First-principles data

1. rutile GeO2 (P42/mnm), Ga on Ge's site next to a vacancy of O, charge 0, spin 1/2, about Cs symmetry, nucleus: Ge with 5 O at 1.86 to 1.93 Å, with the most spin: HSE06 (remark: this charge is never the stable one) CQ(⁷³Ge) -18.8 MHz, ηQ 0.80, integrated spin magnetization in the atom's Voronoi volume 0.376 electrons, spin-up minus spin-down s occupation in the atom's PAW sphere 0.122 electrons, p-orbital spin population in the atom's PAW sphere 0.092 electrons, atomic d spin population ρd (PAW sphere) 0.018 electrons